mBEEF predicts that P substituting for Te (site 4 of 4) in Cd5STe4 (Cm) (1 in 12) (remark: doubtful: it includes the strain energy of another functional's geometry) has a substitutional energy of 1.8 eV.

r²SCAN+rVV10 gives Zn substituting for Ga in VFe6Ga (P4/mmm) (1 in 4) (remark: doubtful) a substitutional energy of 0.5 eV.

LDA predicts that a tellurium-on-sulfur substitution (site 2 of 4) in a sheet of TaMo3S4Se4 (on 1 of 12 sublattice sites) (remark: doubtful: it includes the strain energy of another functional's geometry) has a substitutional energy of 1.3 eV.

PBEsol predicts that Te substituting for Sb in Cu3SbS4 (Pmn21) (1 in 4) has a substitutional energy of 0.7 eV.

PET-OMat-S (machine-learned potential) gives a tin-on-aluminum substitution (site 1 of 5) in ordered W0.5Mo0.5Al5 (No. 149) (on 1 of 30 sublattice sites) a substitutional energy of 1.3 eV.

PBEsol predicts that a zinc-on-cadmium substitution in ilmenite CdSnO3 (on 1 of 8 sublattice sites) has a substitutional energy of -0.2 eV.

LDA predicts that a sulfur-on-arsenic substitution (site 1 of 2) in Ga4As3Bi (No. 5) (on 1 of 18 sublattice sites) (remark: doubtful: it includes the strain energy of another functional's geometry) has a substitutional energy of -0.1 eV.

MACE-MPA-0 (machine-learned potential) gives Cl substituting for Te (site 4 of 4) in Pb7SSe2Te4 (P1) (1 in 8) a substitutional energy of -1.0 eV.

HSE06 gives a lutetium-on-yttrium substitution in Y3AuAl3Ge2 (No. 157) (on 1 of 9 sublattice sites) a substitutional energy of 0.2 eV.

PBEsol predicts that a fluorine-on-oxygen substitution in infinite-layer CaCuO2 (on 1 of 16 sublattice sites) has a substitutional energy of -1.2 eV.

HSE06 predicts that a nickel-on-cobalt substitution in Sc3Co2Ga (No. 123) (on 1 of 8 sublattice sites) (remark: doubtful) has a substitutional energy of -0.1 eV.

r²SCAN+rVV10 predicts that a nitrogen-on-oxygen substitution (4-fold site) in NiCu3O6 (No. 65) (on 1 of 18 sublattice sites) (remark: doubtful: it includes the strain energy of another functional's geometry) has a substitutional energy of 3.3 eV.

vdW-DF3-opt1 gives a phosphorus-on-tellurium substitution in Pt2Te (No. 194) (on 1 of 8 sublattice sites) a substitutional energy of -0.2 eV.

WC gives a mercury-on-gallium substitution in Ti4GaSiC2 (No. 187) (on 1 of 4 sublattice sites) (remark: doubtful: it includes the strain energy of another functional's geometry) a substitutional energy of 0.4 eV.

r²SCAN+D3(BJ) predicts that a silicon-on-antimony substitution in tetradymite-type Sb2SeTe2 (No. 166) (on 1 of 14 sublattice sites) has a substitutional energy of 1.0 eV.

r2SCAN predicts that In substituting for V in LaVO4 (P21/c) (1 in 4) has a substitutional energy of 8.9 eV.

PBEsol predicts that a tantalum-on-zirconium substitution (8-fold site) in Zr5Pb3Te (No. 193) (on 1 of 20 sublattice sites) has a substitutional energy of 1.5 eV.

WC gives a niobium-on-chromium substitution in CrAuSe4 (No. 10) (on 1 of 4 sublattice sites) (remark: doubtful: it includes the strain energy of another functional's geometry) a substitutional energy of -0.1 eV.

HSE06 gives a sodium-on-lithium substitution in LiCd2GaSe4 (No. 82) (on 1 of 4 sublattice sites) a substitutional energy of 0.6 eV.

r2SCAN predicts that an arsenic-on-germanium substitution in Y3Al4Ge2 (No. 157) (on 1 of 6 sublattice sites) has a substitutional energy of -0.5 eV.

PBEsol gives a vanadium-on-niobium substitution (7-fold site) in Nb5Se4 (No. 87) (on 1 of 15 sublattice sites) a substitutional energy of 0.3 eV.

r2SCAN gives an oxygen-on-nitrogen substitution in Zr4AlN2 (No. 63) (on 1 of 8 sublattice sites) a substitutional energy of -1.6 eV.

r2SCAN gives a chlorine-on-selenium substitution in AgAlGeSe4 (No. 82) (on 1 of 20 sublattice sites) a substitutional energy of -0.1 eV.

PET-OMAD-S (machine-learned potential) gives an indium-on-boron substitution (next to 2 C) in rhombohedral B13C2 (on 1 of 26 sublattice sites) a substitutional energy of 2.7 eV.

MACE-MPA-0 (machine-learned potential) gives a copper-on-magnesium substitution in Mg4Rh7As6 (No. 229) (on 1 of 8 sublattice sites) a substitutional energy of 1.8 eV.

rVV10 gives an aluminum-on-tin substitution in TiSnTaSe6 (No. 156) (on 1 of 4 sublattice sites) a substitutional energy of -1.2 eV.

HSE06 gives B substituting for C in SnC2O4 (C2/c) (1 in 12) (remark: doubtful: it includes the strain energy of another functional's geometry) a substitutional energy of -0.2 eV.

optB88-vdW gives Ta substituting for Fe in FeGa3 (P42/mnm) (1 in 8) (remark: doubtful: it includes the strain energy of another functional's geometry) a substitutional energy of 1.9 eV.

HSE06 predicts that a cadmium-on-magnesium substitution (14-fold site) in Mg4Rh2AuCu (No. 166) (on 1 of 16 sublattice sites) (remark: doubtful: it includes the strain energy of another functional's geometry) has a substitutional energy of 0.6 eV.

r²SCAN-L gives a palladium-on-niobium substitution in A15 Nb3Rh (on 1 of 24 sublattice sites) (remark: doubtful: it includes the strain energy of another functional's geometry) a substitutional energy of 0.3 eV.

r2SCAN gives a selenium-on-chlorine substitution in a sheet of CaZnAsCl (on 1 of 8 sublattice sites) a substitutional energy of 2.6 eV.

PBEsol predicts that F substituting for O in a sheet of H2P2ZrO6 (1 in 18) has a substitutional energy of 2.5 eV.